Simulation summary

## monatomic N adsorbate on a slab of Ru(0001) with H filling every fcc hollow, coverage 0.99 per nm²
rev-vdW-DF2 results
remark: at best metastable, as a reacted form is lower in r2SCAN+rVV10; a bond of the surface opens
shortest bond from adsorbate N to surface Ru: 1.95 angstrom